Calculated properties

r2SCAN predicts that triclinic Fe2As2O7 (No. 1) has a formation energy of -1.40 eV/atom.
r²SCAN+rVV10 gives orthorhombic Bi3O3(OH)S (No. 36) a density of 8.79 g/cm³, an energy above competing phases of 0 meV/atom and a cohesive energy of 3.89 eV/atom.